First-principles data

Calculations on the reaction SiH* → H* + Si* on Ni-terminated δ-Ni2Si(100) (axes b < a < c) with harmonic transition-state theory on rev-vdW-DF2 (remark: this method missed its lab check on barriers) yield a log10 of the forward rate constant in s⁻¹ (200 °C) of 11.4, a log10 of the forward rate constant in s⁻¹ (300 °C) of 11.7 and a log10 of the forward rate constant in s⁻¹ (400 °C) of 12.0. Calculations on the reaction CH3N(C)CH2CN(CH3)CH3* + O* → CH3N(C)CH2CN(CH2)CH3* + OH* on Ni(111) with harmonic transition-state theory on RPBE//rev-vdW-DF2 yield a log10 of the forward rate constant in s⁻¹ (200 °C, per site at unit coverages) of 2.1, a log10 of the forward rate constant in s⁻¹ (300 °C, per site at unit coverages) of 4.1, a log10 of the forward rate constant in s⁻¹ (400 °C, per site at unit coverages) of 5.6 and a log10 of the backward rate constant in s⁻¹ (300 °C, per site at unit coverages) of 5.7. With harmonic transition-state theory on rev-vdW-DF2, we obtain for splitting of chemisorbed CH₃N(CH₃)CH₂CH₂NCH₃ into adsorbed CH₃N(CH₃)CH₂CH₂NCH₂ and a hydrogen adatom on Si-terminated CoSi₂(111) (remark: this method missed its lab check on barriers) a log10 of the forward rate constant in s⁻¹ (200 °C) of 1.4, a log10 of the forward rate constant in s⁻¹ (300 °C) of 3.5, a log10 of the forward rate constant in s⁻¹ (400 °C) of 5.0 and a log10 of the backward rate constant in s⁻¹ (300 °C, per site at unit coverages) of 6.3. Calculations on the surface reaction cyclo[CH₂CH₂CH₂CH₂CH₂](ads) → cyclo[CH₂CH₂CH₂CH₂CH](ads) + H(ads) on RhAl(110) with mixed Al/Rh termination with harmonic transition-state theory on RPBE//rev-vdW-DF2 (remark: the reactant is unbound in this method, so this means little) yield a log10 of the forward rate constant in s⁻¹ (200 °C) of 2.9, a log10 of the forward rate constant in s⁻¹ (300 °C) of 4.7 and a log10 of the forward rate constant in s⁻¹ (400 °C) of 5.9. Calculations on *CH₃CHCHCCH → *CH₃CCHCCH + *H over Mo(321) with harmonic transition-state theory on r2SCAN+rVV10//rev-vdW-DF2 (remark: the same calculation in rev-vdW-DF2 missed its lab check on barriers) yield a log10 of the forward rate constant in s⁻¹ (200 °C) of 9.6, a log10 of the forward rate constant in s⁻¹ (300 °C) of 10.3, a log10 of the forward rate constant in s⁻¹ (400 °C) of 10.8, a log10 of the backward rate constant in s⁻¹ (300 °C, per site at unit coverages) of 2.9 and a log10 of the reaction probability per collision from the gas (300 °C) of 0.0. With harmonic transition-state theory on rev-vdW-DF2, we obtain for the reaction NH* → H* + N* on N/Ti-terminated TiN(100) (remark: this method missed its lab check on barriers) a log10 of the forward rate constant in s⁻¹ (200 °C) of -10.4, a log10 of the forward rate constant in s⁻¹ (300 °C) of -6.5, a log10 of the forward rate constant in s⁻¹ (400 °C) of -3.7 and a log10 of the backward rate constant in s⁻¹ (300 °C, per site at unit coverages) of 6.0. With harmonic transition-state theory on RPBE//rev-vdW-DF2, we obtain for *CH₂CNHCH₂ → *CH₂CNHCH + *H over Rh(111) a log10 of the forward rate constant in s⁻¹ (200 °C) of 8.1, a log10 of the forward rate constant in s⁻¹ (300 °C) of 9.0, a log10 of the forward rate constant in s⁻¹ (400 °C) of 9.7 and a log10 of the backward rate constant in s⁻¹ (300 °C, per site at unit coverages) of 7.4. With harmonic transition-state theory on RPBE//rev-vdW-DF2, we obtain for the surface reaction CH₂OH_ads → CH₂_ads + OH_ads over Ru(101̄1) a log10 of the forward rate constant in s⁻¹ (200 °C) of 7.5, a log10 of the forward rate constant in s⁻¹ (300 °C) of 8.4, a log10 of the forward rate constant in s⁻¹ (400 °C) of 9.1 and a log10 of the backward rate constant in s⁻¹ (300 °C, per site at unit coverages) of -1.8. With harmonic transition-state theory on r2SCAN+rVV10//rev-vdW-DF2, we obtain for the reaction AlI₂* + CuI* → AlI₃* + Cu* on the Al-terminated θ-CuAl₂(001) surface (remark: the same calculation in rev-vdW-DF2 missed its lab check on barriers; the saddle is only one stage's, and another may be higher; DFT didn't follow the whole path) a log10 of the forward rate constant in s⁻¹ (200 °C, per site at unit coverages) of 5.5, a log10 of the forward rate constant in s⁻¹ (300 °C, per site at unit coverages) of 6.6 and a log10 of the forward rate constant in s⁻¹ (400 °C, per site at unit coverages) of 7.5. With harmonic transition-state theory on rev-vdW-DF2, we obtain for the rearrangement of surface-bound C6 from its cyclic to its open-chain isomer on the Al-terminated (110) facet of Al₃Ta (chain-C6: a chain of bare carbon atoms, ring-C6: a ring of bare carbon atoms) (remark: this method missed its lab check on barriers; the surface itself rearranges) a log10 of the forward rate constant in s⁻¹ (200 °C) of 6.1, a log10 of the forward rate constant in s⁻¹ (300 °C) of 7.5, a log10 of the forward rate constant in s⁻¹ (400 °C) of 8.4 and a log10 of the backward rate constant in s⁻¹ (300 °C) of -1.4. Calculations on the reaction SiH₂CH₃(a) → SiHCH₃(a) + H(a) on IrSi(011), Si termination, b < a < c axis convention with harmonic transition-state theory on optB88-vdW//rev-vdW-DF2 (remark: the same calculation in rev-vdW-DF2 missed its lab check on barriers; no saddle was found on the path) yield a log10 of the forward rate constant in s⁻¹ (200 °C) of 10.7, a log10 of the forward rate constant in s⁻¹ (300 °C) of 11.2, a log10 of the forward rate constant in s⁻¹ (400 °C) of 11.6 and a log10 of the backward rate constant in s⁻¹ (300 °C, per site at unit coverages) of 9.0. Calculations on the reaction Ir(EtCp)(cod)* → Ir(cod)* + (EtCp)* on Ir(111) (cod: 1,5-cyclooctadiene) with harmonic transition-state theory on rev-vdW-DF2 (remark: this method missed its lab check on barriers; the saddle is mainly another motion than the bond's breaking) yield a log10 of the forward rate constant in s⁻¹ (200 °C) of 4.4, a log10 of the forward rate constant in s⁻¹ (300 °C) of 6.0, a log10 of the forward rate constant in s⁻¹ (400 °C) of 7.1, a log10 of the backward rate constant in s⁻¹ (300 °C, per site at unit coverages) of -19.0 and a log10 of the reaction probability per collision from the gas (300 °C) of -0.9. With harmonic transition-state theory on RPBE//rev-vdW-DF2, we obtain for the decomposition C₂H₂* → CHC* + H* over Al-terminated γ-TiAl(110) a log10 of the forward rate constant in s⁻¹ (200 °C) of 8.4, a log10 of the forward rate constant in s⁻¹ (300 °C) of 9.2, a log10 of the forward rate constant in s⁻¹ (400 °C) of 9.8, a log10 of the backward rate constant in s⁻¹ (300 °C, per site at unit coverages) of 6.3 and a log10 of the reaction probability per collision from the gas (300 °C) of 0.0. Calculations on the elementary step CCCCC* → CCC* + C2* on CoSi(100) with mixed Co/Si termination with harmonic transition-state theory on r2SCAN+rVV10//rev-vdW-DF2 (remark: the same calculation in rev-vdW-DF2 missed its lab check on barriers; the slab's lower magnetic state isn't used) yield a log10 of the forward rate constant in s⁻¹ (200 °C) of 3.7, a log10 of the forward rate constant in s⁻¹ (300 °C) of 5.3, a log10 of the forward rate constant in s⁻¹ (400 °C) of 6.5 and a log10 of the backward rate constant in s⁻¹ (300 °C, per site at unit coverages) of 2.2. With harmonic transition-state theory on r2SCAN+rVV10//rev-vdW-DF2, we obtain for SiCl₂CH₂CHCH₂(a) → CH₂CHCH₂(a) + SiCl₂(a) at the Si-terminated NiSi₂(111) surface (remark: the same calculation in rev-vdW-DF2 missed its lab check on barriers) a log10 of the forward rate constant in s⁻¹ (200 °C) of -0.1, a log10 of the forward rate constant in s⁻¹ (300 °C) of 2.4, a log10 of the forward rate constant in s⁻¹ (400 °C) of 4.1 and a log10 of the backward rate constant in s⁻¹ (300 °C, per site at unit coverages) of 7.7. Calculations on cyclo[CCHCHCHCH]* → cyclo[CCCHCHCH]* + H* on Si-terminated PtSi(011) (b < a < c) with harmonic transition-state theory on rev-vdW-DF2 (remark: this method missed its lab check on barriers) yield a log10 of the forward rate constant in s⁻¹ (200 °C) of 0.5, a log10 of the forward rate constant in s⁻¹ (300 °C) of 2.7, a log10 of the forward rate constant in s⁻¹ (400 °C) of 4.2 and a log10 of the backward rate constant in s⁻¹ (300 °C, per site at unit coverages) of 2.3. With harmonic transition-state theory on r2SCAN+rVV10//rev-vdW-DF2, we obtain for the formation of SiH₃* and iPr-amd* from SiH₃N(C(CH₃)(NCH(CH₃)₂))(CH(CH₃)₂)* on the NiSi(111) surface terminated by Ni and Si atoms (iPr-amd: N,N'-diisopropylacetamidinate) (remark: the same calculation in rev-vdW-DF2 missed its lab check on barriers) a log10 of the forward rate constant in s⁻¹ (200 °C) of 4.7, a log10 of the forward rate constant in s⁻¹ (300 °C) of 6.1, a log10 of the forward rate constant in s⁻¹ (400 °C) of 7.0, a log10 of the backward rate constant in s⁻¹ (300 °C, per site at unit coverages) of -8.8 and a log10 of the reaction probability per collision from the gas (300 °C) of -0.7. Calculations on the surface reaction RuH₂(PF₃)₄* + H* → RuH(PF₃)₄* + H₂* on the Ru/Si-terminated (110) surface of CsCl-type RuSi with harmonic transition-state theory on RPBE//rev-vdW-DF2 (remark: only an estimate, as no saddle converged) yield a log10 of the forward rate constant in s⁻¹ (200 °C, per site at unit coverages) of 7.6, a log10 of the forward rate constant in s⁻¹ (300 °C, per site at unit coverages) of 8.5, a log10 of the forward rate constant in s⁻¹ (400 °C, per site at unit coverages) of 9.1 and a log10 of the backward rate constant in s⁻¹ (300 °C, per site at unit coverages) of 9.2. With harmonic transition-state theory on optB88-vdW//rev-vdW-DF2, we obtain for Ti(C₂H₄)Cl₃(a) → TiCl₃(a) + C₂H₄(a) at the Al-terminated Al₃Ti(110) surface (remark: the same calculation in rev-vdW-DF2 missed its lab check on barriers) a log10 of the forward rate constant in s⁻¹ (200 °C) of 7.4, a log10 of the forward rate constant in s⁻¹ (300 °C) of 8.5, a log10 of the forward rate constant in s⁻¹ (400 °C) of 9.2 and a log10 of the backward rate constant in s⁻¹ (300 °C, per site at unit coverages) of 12.0. Calculations on the fragmentation of surface-bound COH into surface-bound OH and a carbon adatom on the silicon-terminated (021) face of C49 TiSi₂ (axes chosen so that a < c < b) with harmonic transition-state theory on rev-vdW-DF2 (remark: this method missed its lab check on barriers) yield a log10 of the forward rate constant in s⁻¹ (200 °C) of 10.1, a log10 of the forward rate constant in s⁻¹ (300 °C) of 10.5, a log10 of the forward rate constant in s⁻¹ (400 °C) of 10.7 and a log10 of the backward rate constant in s⁻¹ (300 °C, per site at unit coverages) of -6.2. Calculations on splitting of chemisorbed MoO(OH)Cl₂ into adsorbed MoO₂Cl₂ and a hydrogen adatom on Si-terminated Mo₅Si₃(110) with harmonic transition-state theory on RPBE//rev-vdW-DF2 (remark: a bond is so stretched that an adsorbate may be little more than its pieces; a lower path, on which other bonds change too, may exist; the barrier may be far too high, as the path may not begin at the reactant's lowest pose) yield a log10 of the forward rate constant in s⁻¹ (200 °C) of -2.7, a log10 of the forward rate constant in s⁻¹ (300 °C) of 0.1 and a log10 of the forward rate constant in s⁻¹ (400 °C) of 2.0. With harmonic transition-state theory on r2SCAN+rVV10//rev-vdW-DF2, we obtain for the surface reaction CHCHCH(a) → C₂H₂(a) + CH(a) on Si-terminated MnP-structured RhSi(011) (axes b < a < c) (remark: the same calculation in rev-vdW-DF2 missed its lab check on barriers) a log10 of the forward rate constant in s⁻¹ (200 °C) of -10.0, a log10 of the forward rate constant in s⁻¹ (300 °C) of -6.0, a log10 of the forward rate constant in s⁻¹ (400 °C) of -3.2 and a log10 of the backward rate constant in s⁻¹ (300 °C, per site at unit coverages) of 3.9. Calculations on the reaction Al(CH3CH(CH2)CH3)(iPr-amd)* → Al(iPr-amd)* + CH3CH(CH2)CH3* on Al/Ni-terminated NiAl(110) (iPr-amd: N,N'-diisopropylacetamidinate) with harmonic transition-state theory on optB88-vdW//rev-vdW-DF2 (remark: the same calculation in rev-vdW-DF2 missed its lab check on barriers) yield a log10 of the forward rate constant in s⁻¹ (200 °C) of 6.2, a log10 of the forward rate constant in s⁻¹ (300 °C) of 7.6, a log10 of the forward rate constant in s⁻¹ (400 °C) of 8.5 and a log10 of the backward rate constant in s⁻¹ (300 °C, per site at unit coverages) of 10.1. Calculations on the conversion of Mo(NH₂)F₃* and H* to Mo(NH₂)F₂* and HF* on the mixed Mo–N termination of β-Mo₂N(001) with harmonic transition-state theory on optB88-vdW//rev-vdW-DF2 (remark: the same calculation in rev-vdW-DF2 missed its lab check on barriers) yield a log10 of the forward rate constant in s⁻¹ (200 °C, per site at unit coverages) of -8.4, a log10 of the forward rate constant in s⁻¹ (300 °C, per site at unit coverages) of -4.5, a log10 of the forward rate constant in s⁻¹ (400 °C, per site at unit coverages) of -1.8 and a log10 of the backward rate constant in s⁻¹ (300 °C, per site at unit coverages) of 11.2.